Simulation summary

## ordered CuAlSe0.5S1.5 (C2, no. 5), +2% strain along [010], no Poisson relaxation
GGA-PBEsol results
energy relative to the unstrained cell: 2.641 meV/atom
uniaxial stress, positive in tension: 2.229 GPa

## HfCrSi2C4 (P3m1, no. 156), constrained to the HfMoSi2C4 lattice
r²SCAN results
mean distance to the nearest neighbour: 1.955 Å
mean distance from the Cr site to its 4 nearest neighbours: 1.982 Å

## chalcopyrite CuAlSe2
HSE06+D3(BJ) results
remark: doubtful: it includes the strain energy of another functional's geometry
energy of formation: -0.75 eV/atom

## InGaYP3 (P6_3mc, no. 186)
r²SCAN results
remark: without LO-TO splitting
top optical phonon: 366 cm-1

## ordered SnS0.25Se0.75 (R-3m, no. 166)
PET-OMAD-S (machine-learned potential) results
remark: without LO-TO splitting
top optical phonon: 194 cm-1

## WMoGa (I4mm, no. 107)
vdW-DF3-opt2 results
calculated band gap: 0.00 eV

## YNiGe2 (Amm2)
r²SCAN results
lowest optical phonon at the zone centre (negative if imaginary): 36.85 cm⁻¹

## AgCuCdSiSe4 (I-4), +2.4% uniaxial strain along [110]
HSE results
remark: without LO-TO splitting
top optical phonon: 409 cm-1